LAK on r²SCAN geometries run on heavily Te-doped Si3Ge (P-4m2) with 2.08% substitution on the Ge sublattice (2.5×10²⁰ cm⁻³), atomically ordered alloy, neutral dopants on a regular lattice, r2SCAN cell of the dopant-free crystal, SOC off (remark: not checked against measurements; its carriers are neither clearly free nor bound; the conduction band edge is ill-defined) finished: energy of the lowest split conduction-band-edge level in the doped crystal relative to the undoped edge = -0.203 eV, spectral weight (split conduction band edge, lowest level) = 73 %, shift of the second-lowest split CBM level upon doping = 0.172 eV, Bloch spectral weight of the next-to-lowest level of the split CB edge = 18 %
HSE06 on r²SCAN geometries run on 4H-SiC (P63mc) doped with 7.6×10²⁰ cm⁻³ Ga (1.56% of the C sublattice), periodic supercell, dopant charge state q = 0, h site next to 4 Si, undoped r2SCAN cell parameters, site point group 3m, SOC not included (remark: not checked against measurements; another form is close in energy, and other methods may prefer it) finished: minority-spin energy shift of the lowest split CBM component (doped minus undoped) = -0.080 eV, share of the minority-spin CBM spectral weight carried by the lowest split level = 30 %, doping-induced shift of the second-lowest level of the split conduction band edge (minority spin) = 0.040 eV, minority-spin spectral weight of the second-lowest level of the split conduction band edge = 66 %
LAK on r²SCAN geometries run on SnO2 (space group P42/mnm) with 2.08% of the Sn atoms replaced by Bi (5.7×10²⁰ cm⁻³), without spin-orbit coupling, periodic arrangement of neutral dopant atoms, undoped bulk r2SCAN cell dimensions (remark: not checked against measurements; the conduction band edge is ill-defined) finished: minority-spin energy shift of the lowest split CBM component (doped minus undoped) = -0.429 eV, share of the minority-spin CBM spectral weight carried by the lowest split level = 64 %, doping-induced shift of the second-lowest level of the split conduction band edge (minority spin) = 0.607 eV, minority-spin spectral weight of the second-lowest level of the split conduction band edge = 35 %
HSE06 on r²SCAN geometries run on Ge:Sn (Fd-3m, 3.12 at.% substitutional, N_Sn = 1.4×10²¹ cm⁻³), periodic neutral impurities, r2SCAN lattice of the undoped host, spin-orbit coupling neglected, conduction band minimum taken at the L point (remark: not checked against measurements) finished: energy of the lowest split conduction-band-edge level in the doped crystal relative to the undoped edge = -0.009 eV, spectral weight (split conduction band edge, lowest level) = 74 %, shift of the second-lowest split CBM level upon doping = 0.189 eV, Bloch spectral weight of the next-to-lowest level of the split CB edge = 23 %
r²SCAN run on 4H-SiC (P63mc) doped with phosphorus to 1.0×10²¹ cm⁻³ (2.08% of the silicon sites), periodic supercell, dopant charge state q = 0, k site next to 4 C, undoped r2SCAN cell parameters, site point group 3m, SOC not included (remark: not checked against measurements; another form is close in energy, and other methods may prefer it) finished: energy of the lowest split conduction-band-edge level in the doped crystal relative to the undoped edge = -0.083 eV, spectral weight (split conduction band edge, lowest level) = 33 %, shift of the second-lowest split CBM level upon doping = -0.037 eV, Bloch spectral weight of the next-to-lowest level of the split CB edge = 62 %
r²SCAN on r²SCAN+rVV10 geometries run on 2H-MoSe2 (space group P63/mmc) with Cl replacing 2.08% of the Se atoms (6.7×10²⁰ cm⁻³), neutral dopants periodically arranged in the layered bulk, cell fixed to the undoped r2SCAN+rVV10 one, spin-orbit interaction omitted (remark: not checked against measurements) finished: energy of the lowest split conduction-band-edge level in the doped crystal relative to the undoped edge = -0.102 eV, spectral weight (split conduction band edge, lowest level) = 46 %, shift of the second-lowest split CBM level upon doping = 0.002 eV, Bloch spectral weight of the next-to-lowest level of the split CB edge = 51 %
LAK on r²SCAN geometries run on 4H-SiC (P63mc) doped with 7.6×10²⁰ cm⁻³ P (1.56% of the Si sublattice), periodic supercell, dopant charge state q = 0, k site next to 4 C, undoped r2SCAN cell parameters, site point group 3m, SOC not included (remark: not checked against measurements; another form is close in energy, and other methods may prefer it) finished: energy of the lowest split conduction-band-edge level in the doped crystal relative to the undoped edge = -0.088 eV, spectral weight (split conduction band edge, lowest level) = 32 %, shift of the second-lowest split CBM level upon doping = -0.043 eV, Bloch spectral weight of the next-to-lowest level of the split CB edge = 62 %
LAK on r²SCAN geometries run on 4H-SiC (P63mc) doped with indium to 1.0×10²¹ cm⁻³ (2.08% of the silicon sites), periodic supercell, dopant charge state q = 0, h site next to 4 C, undoped r2SCAN cell parameters, site point group 3m, SOC not included (remark: not checked against measurements; another form is close in energy, and other methods may prefer it) finished: minority-spin energy shift of the lowest split CBM component (doped minus undoped) = 0.013 eV, share of the minority-spin CBM spectral weight carried by the lowest split level = 28 %, doping-induced shift of the second-lowest level of the split conduction band edge (minority spin) = 0.062 eV, minority-spin spectral weight of the second-lowest level of the split conduction band edge = 57 %, shift on doping of the third-lowest level into which the conduction band edge splits (minority spin) = 0.236 eV, spectral weight of the third-lowest level into which the conduction band edge splits (minority spin) = 8 %
TASK on r²SCAN geometries run on F-43m SiGe containing 7.3×10²⁰ cm⁻³ of Bi_Si defects (3.12% of Si sites), atomically ordered alloy, neutral dopants on a regular lattice, r2SCAN cell of the dopant-free crystal, SOC off (remark: not checked against measurements) finished: energy of the lowest split conduction-band-edge level in the doped crystal relative to the undoped edge = -0.109 eV, spectral weight (split conduction band edge, lowest level) = 77 %, shift of the second-lowest split CBM level upon doping = 0.053 eV, Bloch spectral weight of the next-to-lowest level of the split CB edge = 17 %
TASK on r²SCAN geometries run on F-43m InP containing 7.3×10²⁰ cm⁻³ of Si_In defects (3.7% of In sites), ordered neutral dopants, r2SCAN+rVV10 lattice parameters of the pristine host, spin-orbit coupling neglected (remark: not checked against measurements) finished: energy of the lowest split conduction-band-edge level in the doped crystal relative to the undoped edge = -0.256 eV, spectral weight (split conduction band edge, lowest level) = 73 %, shift of the second-lowest split CBM level upon doping = 0.356 eV, Bloch spectral weight of the next-to-lowest level of the split CB edge = 25 %
LAK on r²SCAN geometries run on 4H-SiC (P63mc) doped with 7.6×10²⁰ cm⁻³ P (1.56% of the C sublattice), periodic supercell, dopant charge state q = 0, h site next to 4 Si, undoped r2SCAN cell parameters, site point group 3m, SOC not included (remark: not checked against measurements; another form is close in energy, and other methods may prefer it) finished: energy of the lowest split conduction-band-edge level in the doped crystal relative to the undoped edge = -0.263 eV, spectral weight (split conduction band edge, lowest level) = 27 %, shift of the second-lowest split CBM level upon doping = -0.035 eV, Bloch spectral weight of the next-to-lowest level of the split CB edge = 71 %
r²SCAN run on 4H-SiC (P63mc) doped with nitrogen to 1.3×10²¹ cm⁻³ (2.78% of the silicon sites), periodically repeated neutral dopants, k site coordinated by 4 C, r2SCAN lattice constants of the pristine host, site symmetry m, no SOC (remark: not checked against measurements; another form is close in energy, and other methods may prefer it; the conduction band edge is ill-defined) finished: minority-spin energy shift of the lowest split CBM component (doped minus undoped) = -0.386 eV, share of the minority-spin CBM spectral weight carried by the lowest split level = 27 %, doping-induced shift of the second-lowest level of the split conduction band edge (minority spin) = -0.003 eV, minority-spin spectral weight of the second-lowest level of the split conduction band edge = 24 %, shift on doping of the third-lowest level into which the conduction band edge splits (minority spin) = 0.261 eV, spectral weight of the third-lowest level into which the conduction band edge splits (minority spin) = 47 %
r²SCAN run on germanium (space group Fd-3m) substitutionally doped with indium to 6.8×10²⁰ atoms/cm³ (1.56 atomic percent), periodic neutral impurities, r2SCAN lattice of the undoped host, spin-orbit coupling neglected, conduction band minimum taken at the L point (remark: not checked against measurements) finished: energy of the lowest split conduction-band-edge level in the doped crystal relative to the undoped edge = 0.028 eV, spectral weight (split conduction band edge, lowest level) = 74 %, shift of the second-lowest split CBM level upon doping = 0.232 eV, Bloch spectral weight of the next-to-lowest level of the split CB edge = 15 %
TASK on r²SCAN geometries run on F-43m GaAs containing 3.4×10²⁰ cm⁻³ of N_As defects (1.56% of As sites), without spin-orbit coupling, periodic arrangement of neutral dopant atoms, undoped bulk r2SCAN cell dimensions (remark: not checked against measurements; the conduction band edge is ill-defined) finished: energy of the lowest split conduction-band-edge level in the doped crystal relative to the undoped edge = -0.535 eV, spectral weight (split conduction band edge, lowest level) = 42 %, shift of the second-lowest split CBM level upon doping = 0.188 eV, Bloch spectral weight of the next-to-lowest level of the split CB edge = 49 %
r²SCAN on r²SCAN+rVV10 geometries run on 2H-MoSe2 (space group P63/mmc) with Br replacing 1.56% of the Se atoms (5.0×10²⁰ cm⁻³), neutral dopants periodically arranged in the layered bulk, cell fixed to the undoped r2SCAN+rVV10 one, spin-orbit interaction omitted (remark: not checked against measurements) finished: energy of the lowest split conduction-band-edge level in the doped crystal relative to the undoped edge = -0.083 eV, spectral weight (split conduction band edge, lowest level) = 58 %, shift of the second-lowest split CBM level upon doping = -0.018 eV, Bloch spectral weight of the next-to-lowest level of the split CB edge = 33 %
TASK on r²SCAN geometries run on diamond (Fd-3m) with N on 0.781% of the C sites (1.4×10²¹ cm⁻³), periodic array of neutral dopants, at the undoped r2SCAN lattice, site symmetry 3m, no spin-orbit coupling (remark: not checked against measurements) finished: minority-spin energy shift of the lowest split CBM component (doped minus undoped) = -0.309 eV, share of the minority-spin CBM spectral weight carried by the lowest split level = 32 %, doping-induced shift of the second-lowest level of the split conduction band edge (minority spin) = -0.040 eV, minority-spin spectral weight of the second-lowest level of the split conduction band edge = 48 %, shift on doping of the third-lowest level into which the conduction band edge splits (minority spin) = 0.431 eV, spectral weight of the third-lowest level into which the conduction band edge splits (minority spin) = 16 %